DFT results

Within r²SCAN+rVV10, yttrium silver telluride (YAgTe₂) (space group P4̄2₁m, tetragonal) is found to have a net magnetic moment μ of 0.00 Bohr magnetons per atom.
Within AMSET (on r²SCAN's bands), indium aluminum antimonide (InAl₄Sb₅) (space group I4̄, tetragonal) (light: sun, lifetime: 1, gap: HSE06, bands: semilocal) is found to have a μ_e in the photovoltaic cell of 488.1 cm²/Vs and a hole drift mobility in the PV cell of 364.3 cm²/Vs.
Within r²SCAN+rVV10, LiBH₃ (space group P2₁/c, monoclinic) is found to have a theoretical density of 0.95 g cm⁻³, a decomposition energy ΔE_d (compound minus competing phases) of 18 meV per atom and a cohesion energy of 3.35 eV/atom.
The (121) surface plane of titanium osmium germanide (TiOsGe) (space group Ima2, orthorhombic) was studied in r2SCAN, where its γ_surf equals 2.12 J/m2.
CaAgAsO₄ (space group Cmcm, orthorhombic) was studied in AFQMC on cohesion (against r²SCAN), where its AFQMC correction to the cohesive energy equals -0.01 eV/atom.
Within r2SCAN, calcium oxide (CaO) is found to have a shear modulus of 82 GPa and an E of 200 GPa. Experimentally, CaO (Fm-3m) has a shear modulus of 74 GPa (single crystal, 273 K) and a Young's modulus of 200 GPa (ceramic).
calcium magnesium telluride (Ca₃MgTe₄) (space group R3̄m, rhombohedral) was studied in r2SCAN, where its shear modulus equals 26 GPa and its E equals 65 GPa.
Sr3Ta2O8 (space group R-3m) was studied in HSE06, where its calculated band-gap energy equals 5.74 eV.
the Fe-Zn compound Fe₁₃Zn₃ (space group Pm3̄m, cubic) was studied in r2SCAN, where its max. atomic moment equals 2.82 μB, its J_s equals 2.04 T, its modulus of the electron spin polarization P(E_F) equals 24 % and its energetic preference for ferromagnetism over the lowest-lying alternative ordering equals 103 meV per magnetic atom.
Within r2SCAN, Cd₃SiO₅ (space group P4̄3m, cubic) is found to have a theoretical density of 6.35 g cm⁻³, a decomposition energy ΔE_d (compound minus competing phases) of 89 meV per atom and a cohesion energy of 4.23 eV/atom.
AgSnF6 (space group P-1) was studied in HSE06, where its calculated band-gap energy equals 2.74 eV.
NaCa₂IO₆ (space group P2₁/c, monoclinic) was studied in r²SCAN+rVV10, where its net magnetic moment μ equals 0.00 Bohr magnetons per atom.
GaV2O5 (space group P-1) was studied in r²SCAN+U, where its Li intercalation capacity equals 35 mAh/g.
the Mn-Co-Al compound MnCo₅Al₄ (space group R3̄m, rhombohedral) was studied in r2SCAN (remark: the magnetic order is undecided), where its net magnetic moment μ equals 0.00 Bohr magnetons per atom.
Within HSE06, calcium tantalum oxide (CaTa₂O₆) (space group Pbcn, orthorhombic) is found to have a net magnetic moment μ of 0.00 Bohr magnetons per atom.
potassium copper vanadium sulfide (K₂CuVS₄) (space group Fddd, orthorhombic) was studied in r2SCAN, where its net magnetic moment μ equals 0.00 Bohr magnetons per atom.
Within r2SCAN, Gd3SbO7 (space group Cmcm) is found to have an E_form of -3.16 eV/atom.
The (010) surface plane of titanium antimonide (Ti₅Sb) (space group C2/m, monoclinic) was studied in r2SCAN, where its γ_surf equals 1.53 J/m2.
Sc₂NCl (space group R3̄m, rhombohedral) was studied in r2SCAN, where its B_0 equals 102 GPa.
calcium lanthanum sulfide (Ca₅La₃S₈) (space group R3̄m, rhombohedral) was studied in r2SCAN, where its net magnetic moment μ equals 0.00 Bohr magnetons per atom.
The (111̄) surface plane of strontium magnesium hydride (Sr₂Mg₃H₁₀) (space group C2/m, monoclinic) was studied in r2SCAN, where its γ_surf equals 0.60 J/m2.
Within HSE06, barium zirconium sulfide (Ba₆ZrS₈) (space group Fm3̄m, cubic) is found to have a calculated band-gap energy of 3.16 eV.
Within r2SCAN, CdGaSbS (space group R3m) is found to have an E_form of -0.51 eV/atom.
Within HSE06, strontium magnesium fluoride (SrMgF₄) (space group Cmc2₁, orthorhombic) is found to have a calculated band-gap energy of 9.12 eV.